## amorphous InGaZnO4 (cooled at 3 K/ps), O atom (bonded to 2 In and 3 Zn; to 2 In and 2 Zn without the defect; 2.42 Å from the defect) at an O vacancy (charge +2; the missing O was bonded to 1 In, 1 Ga and 2 Zn; nearest metals Zn at 1.8 Å, Zn at 1.8 Å, Ga at 2.7 Å, In at 3.0 Å and Zn at 3.0 Å)
HSE06 on r²SCAN geometries results
remark: such values missed their lab check; a learned potential made the glass; includes a lasting rearrangement of the glass
¹⁷O C_Q: 3.46 MHz